First-principles data

With r2SCAN0, we obtain for Ba16Zr7WO32 (space group P4/mmm) (remark: the magnetic order is undecided) a largest atomic moment of 0.88 μB and a magnetisation of 0.03 T. With r2SCAN, from the Fermi surface, we obtain for Ni9MgLa2 (space group R3m) a mean plasma frequency of 2.18 eV.